Simulation summary

Calculations on La4In2O [I4/mmm] with GGA-PBEsol (remark: without LO-TO splitting) yield a highest zone-center phonon of 343 cm-1. Calculations on trigonal CaMnZnF₆ [P312, No. 149] with GGA-PBEsol yield a largest spin moment on one atom of 4.449 μB.